Simulation summary

Mn1 Ni3 O4 in Pm-3m, no. 221, point defect H(i) by r²SCAN+U -> binding energy of one added H atom -2.02 eV, volume that one added H atom takes up 5.1 Å³, change of the cell's net moment with one H atom added 1 μB
Li3Sr4Mg3Ga4Al6N15 in P1 by r2SCAN -> net magnetic moment 0.0 μB per atom
Cu1 Mg1 O10 Se3 Te1 in P-1, no. 2 by r²SCAN+U+rVV10 -> bulk modulus 68 GPa
Ge3 Ir2 K2 Pt1 in Cmcm, no. 63, (010) facet by r2SCAN -> surface energy 0.2 J/m²
As4 Ca3 Co1 O14 in C2, no. 5 by r²SCAN+U (remark: the magnetic order is undecided) -> net magnetic moment 0.1 μB per atom
Cs8 I6 Pd1 in P4/mmm, no. 123, (314) facet by r²SCAN+rVV10 -> surface energy 0.2 J/m²
Co3 O6 Tl1 in Cmcm, no. 63 by r2SCAN -> bulk modulus 100 GPa
Mo1 N2 Sc1 in Pnma, no. 62, treated as non-magnetic by r2SCAN -> formation energy -1.4 eV per atom